DFT results

tetragonal CaY₂AlO in P4/mmm was studied in r²SCAN, where its shear modulus μ equals 57.4 GPa, its E-modulus equals 138 GPa, its Poisson ratio equals 0.21, its density ρ equals 4.08 g/cc, its bulk modulus equals 78.0 GPa and its elastic anisotropy index Aᵁ equals 0.02. Within r²SCAN, orthorhombic La₄IrGe₃ in Pmm2 is found to have a shear modulus μ of 24.3 GPa, an E-modulus of 65.5 GPa, a Poisson ratio of 0.35, a density ρ of 7.62 g/cc, a bulk modulus of 70.6 GPa and an elastic anisotropy index Aᵁ of 1.0. Within r²SCAN, orthorhombic ordered Ta₁.₅Nb₁.₅Sb in Pmm2 is found to have a shear modulus μ of 90.2 GPa, an E-modulus of 234 GPa, a Poisson ratio of 0.30, a density ρ of 12.1 g/cc, a bulk modulus of 190 GPa and an elastic anisotropy index Aᵁ of 0.39. Within r²SCAN, rhombohedral Sn₃(PO₄)F₃ in R3 is found to have a shear modulus μ of 14.3 GPa, an E-modulus of 34.0 GPa, a Poisson ratio of 0.19, a density ρ of 4.41 g/cc, a bulk modulus of 17.2 GPa and an elastic anisotropy index Aᵁ of 1.2.